Cd5MgSSe5 (space group R3) was studied in HSE06, where its lowest zone-centre optic mode frequency (negative when imaginary) equals 39.37 cm⁻¹.
Within r2SCAN, Hg2MgS3 (space group #9) (+1.2% [010] uniaxial strain) is found to have a lowest zone-centre optic mode frequency (negative when imaginary) of 22.25 cm⁻¹.
ZrHfSe3Te (space group #156) was studied in rVV10, where its lowest zone-centre optic mode frequency (negative when imaginary) equals 23.00 cm⁻¹.
Within PBEsol, LaPtGe2Sn (space group I4mm) is found to have a lowest zone-centre optic mode frequency (negative when imaginary) of 57.89 cm⁻¹.
Within SevenNet-0 (machine-learned potential), K4SiGeP4 (space group #23) is found to have a lowest zone-centre optic mode frequency (negative when imaginary) of 73.73 cm⁻¹.
Within PBEsol, ZnMg3Se4 (space group #38) is found to have a lowest zone-centre optic mode frequency (negative when imaginary) of 22.01 cm⁻¹, a mean electronic dielectric constant ε∞ of 5.073 and a long-wavelength index of refraction (isotropic average) of 2.252.
AlZnRh2 (space group #123) was studied in r2SCAN, where its lowest zone-centre optic mode frequency (negative when imaginary) equals 140.5 cm⁻¹.
Within PBEsol, Mg2HgZn5S8 (space group P3m1) is found to have a lowest zone-centre optic mode frequency (negative when imaginary) of 19.79 cm⁻¹.
AlGaCdSc (space group #47) was studied in HSE06, where its lowest zone-centre optic mode frequency (negative when imaginary) equals 100.6 cm⁻¹.
Within PBEsol, NiAs-type AlP (space group P63/mmc) (at 2 GPa) is found to have a lowest zone-centre optic mode frequency (negative when imaginary) of 198.6 cm⁻¹.
Rh2B3 (space group #194) was studied in PET-OMat-S (machine-learned potential), where its lowest zone-centre optic mode frequency (negative when imaginary) equals 87.66 cm⁻¹.
ScPtNiGa (space group P-6m2) was studied in PBEsol, where its lowest zone-centre optic mode frequency (negative when imaginary) equals 70.51 cm⁻¹, its phonon-limited basal-plane resistivity at 300 K equals 23.77 micro-ohm cm, its c-axis resistivity due to electron-phonon scattering at 300 K equals 45.41 micro-ohm cm, its electron-phonon interaction constant lambda equals 0.487 and its mean free path of electrons at 300 K equals 4.626 nm.
Within PBEsol, La2SrO4 (space group #63) is found to have a lowest zone-centre optic mode frequency (negative when imaginary) of -39.78 cm⁻¹.
RhAcH6 (space group #166) was studied in sX-LDA, where its lowest zone-centre optic mode frequency (negative when imaginary) equals 87.77 cm⁻¹.
Within PBEsol, NbVC2 (space group #187) (at the lattice parameters of TaNbC2) is found to have a lowest zone-centre optic mode frequency (negative when imaginary) of 242.6 cm⁻¹, a phonon-limited basal-plane resistivity at 300 K of 48.48 micro-ohm cm, a c-axis resistivity due to electron-phonon scattering at 300 K of 20.32 micro-ohm cm, an electron-phonon interaction constant lambda of 1.226 and a mean free path of electrons at 300 K of 3.144 nm.
Within SevenNet-0 (machine-learned potential), YAlF6 (space group Fm-3m) is found to have a lowest zone-centre optic mode frequency (negative when imaginary) of 32.26 cm⁻¹.
Within PET-OMat-S (machine-learned potential), Ir3ZrY2 (space group #164) is found to have a lowest zone-centre optic mode frequency (negative when imaginary) of 60.64 cm⁻¹.
Within PBEsol, Sc2C (space group #164) (+1% equibiaxial strain in (0001)) is found to have a lowest zone-centre optic mode frequency (negative when imaginary) of 207.9 cm⁻¹.
Hg5S4Te (space group #119) was studied in PET-OMAD-S (machine-learned potential), where its lowest zone-centre optic mode frequency (negative when imaginary) equals 14.28 cm⁻¹.
Sr2GeO4 (space group #139) was studied in PBEsol, where its lowest zone-centre optic mode frequency (negative when imaginary) equals 125.8 cm⁻¹, its mean electronic dielectric constant ε∞ equals 4.101, its long-wavelength index of refraction (isotropic average) equals 2.025 and its extraordinary minus ordinary refractive index equals -0.005.
Within r²SCAN+D3(BJ), N (space group P63/mmc) is found to have a lowest zone-centre optic mode frequency (negative when imaginary) of -44.74 cm⁻¹.
Within r²SCAN+D3(BJ), C5P4 (space group #161) (under 1.5 GPa pressure) is found to have a lowest zone-centre optic mode frequency (negative when imaginary) of 41.17 cm⁻¹.
Within HSE06, Al2GaBAs4 (space group #156) is found to have a lowest zone-centre optic mode frequency (negative when imaginary) of 57.75 cm⁻¹.
Pb9Sn2Si (space group #156) was studied in PET-MAD-S 1.6 (machine-learned potential), where its lowest zone-centre optic mode frequency (negative when imaginary) equals 12.63 cm⁻¹.
Within r2SCAN, CsNa2BiBr6 (space group R3) is found to have a lowest zone-centre optic mode frequency (negative when imaginary) of 29.43 cm⁻¹, a mean electronic dielectric constant ε∞ of 3.227, a long-wavelength index of refraction (isotropic average) of 1.796 and an extraordinary minus ordinary refractive index of -0.017.
Ir2NiAu2 (space group R-3m) (on the lattice of Ir2Cu2Ni) was studied in PET-OMat-S (machine-learned potential), where its lowest zone-centre optic mode frequency (negative when imaginary) equals 70.11 cm⁻¹.
Within PBEsol, wurtzite GaN (space group P63mc) (-2% biaxial strain in the (10-10) plane) is found to have a lowest zone-centre optic mode frequency (negative when imaginary) of 132.8 cm⁻¹, a mean electronic dielectric constant ε∞ of 5.723 and a long-wavelength index of refraction (isotropic average) of 2.392. When unstrained GaN (P63mc) is measured, the refractive index is 2.5 (298 K). When unstrained GaN (wurtzite, P63mc) is measured, the electronic permittivity is 5.4.
PtSe2I6 (space group P-1) (on the lattice of PtSe2Br6) was studied in rVV10, where its lowest zone-centre optic mode frequency (negative when imaginary) equals 32.03 cm⁻¹.
Within HSE06, Ti2PtCuAl2 (space group P-6m2) is found to have a lowest zone-centre optic mode frequency (negative when imaginary) of 76.62 cm⁻¹.
Au2ZnGeS2Se2 (space group #5) was studied in r2SCAN, where its lowest zone-centre optic mode frequency (negative when imaginary) equals 47.68 cm⁻¹.
WInScO6 (space group #163) was studied in PBEsol, where its lowest zone-centre optic mode frequency (negative when imaginary) equals 86.66 cm⁻¹, its mean electronic dielectric constant ε∞ equals 5.400, its long-wavelength index of refraction (isotropic average) equals 2.324 and its extraordinary minus ordinary refractive index equals -0.211.
AlCuTi (space group #194) was studied in MACE-MPA-0 (machine-learned potential), where its lowest zone-centre optic mode frequency (negative when imaginary) equals 74.13 cm⁻¹.